Calculated properties

| Crystal | Space group | Case | Functional | Remark | E<sub>f</sub> [eV] |
|---|---|---|---|---|---|
| MoRh<sub>2</sub>Zn | P4/mmm | neutral Mo-on-Zn antisite, 32-site supercell, all Δμ = 0 relative to the elemental phases | DFT (PBEsol) | - | 1.0 |
| TiTaNbIr | F-43m | neutral Ta vacancy, 32-site supercell, all Δμ = 0 relative to the elemental phases | DFT (PBEsol) | - | 3.3 |
| La<sub>3</sub>TiAl<sub>2</sub>O<sub>9</sub> | Cmmm | neutral O vacancy (site 3 of 4), 30-site supercell, all Δμ = 0 relative to the elemental phases | DFT (PBEsol) | - | 6.1 |
| LiRuO<sub>3</sub> | C2/m | neutral Ru-on-Li antisite, 30-site supercell, all Δμ = 0 relative to the elemental phases | r2SCAN meta-GGA | - | 2.1 |
| Y<sub>5</sub>Co<sub>2</sub>Pt | Fmmm | neutral Pt vacancy, 32-site supercell, all Δμ = 0 relative to the elemental phases | DFT (PBEsol) | - | 3.7 |
| In<sub>2</sub>GaAlAs<sub>4</sub> | P-4m2 | neutral Ga vacancy, 32-site supercell, all Δμ = 0 relative to the elemental phases | HSE06 hybrid DFT | doubtful: it includes the strain energy of another functional's geometry | 4.3 |
| Cd<sub>3</sub>Hg<sub>4</sub>ZnTe<sub>8</sub> | Pm | neutral Cd vacancy (site 2 of 3), 32-site supercell, all Δμ = 0 relative to the elemental phases | DFT (PBEsol) | - | 2.1 |
| Pd<sub>14</sub>ZnAs | Amm2 | neutral Pd vacancy (site 5 of 7), 32-site supercell, all Δμ = 0 relative to the elemental phases | DFT (PBEsol) | - | 1.4 |